Calculated properties

- Ta2NbGe3 (P-3m1): rSCAN density of states within about 0.2 eV of the Fermi level 0.618 states/eV per atom
- HfZr3Si4 (Pm), on the lattice of HfTi3Si4: r2SCAN meta-GGA density of states within about 0.2 eV of the Fermi level 0.197 states/eV per atom
- Sc3BPb (Pm-3m), +4.5% shear strain between [110] and [001]: PW91 density of states within about 0.2 eV of the Fermi level 0.277 states/eV per atom
- TaReSe4 (P-6m2), at 2 GPa: PBE+D3(BJ) density of states within about 0.2 eV of the Fermi level 0.746 states/eV per atom